First-principles data

## RuSi2 [P6/mmm]
DFT (PBEsol) results
density of states within about 0.2 eV of the Fermi level: 0.561 states/eV per atom
energy relative to the fluorite structure: 469.0 meV/atom

## Sn2GeSe3 [P-3m1], +3% shear strain between [11-20] and [0001]
DFT (PBE) results
mean distance to the nearest neighbour: 2.907 Å
shortest distance from Sn to its first shell of neighbours: 2.970 Å
longest distance from Sn to its first shell of neighbours: 3.050 Å

## In3AlGa2P3As3 [P31m], P31m order with 33% unlike pairs
MACE-MPA-0+D3(BJ) (machine-learned potential) results
energy relative to the P31m order with 67% unlike pairs: -0.690 meV/atom

## Ti4GaC2Bi [P-6m2]
RPBE results
volume: 15.3 Å³ per atom